Computed values

| Compound | Case | Functional | Remark | log₁₀ of the first-order rate constant for crossing the barrier from the start of the path, in s⁻¹, at 100 °C | log₁₀ of the first-order rate constant for crossing the barrier from the start of the path, in s⁻¹, at 200 °C | log₁₀ of the first-order rate constant for crossing the barrier from the start of the path, in s⁻¹, at 300 °C | log₁₀ of the first-order rate constant for crossing the barrier from the start of the path, in s⁻¹, at 400 °C |
|---|---|---|---|---|---|---|---|
| amorphous SiO2 with a surface OH concentration of 4.1 per nm² | reaction O-H* + O-Mn(EtCp)* → (O)2Mn* + EtCpH (later ligand exchange; following O-H* + Mn(EtCp)2 → O-Mn(EtCp)* + EtCpH; the grafted Mn is bonded to one O and one OH of the surface), 1.45 nm² cell | transition-state theory on RPBE//r²SCAN+rVV10 | r2SCAN+rVV10 missed its lab check on barriers; one patch of a glass that a learned potential made; the products lie above the transition state; the reference surface isn't in its lowest form | 6.1 | 7.4 | 8.2 | 8.8 |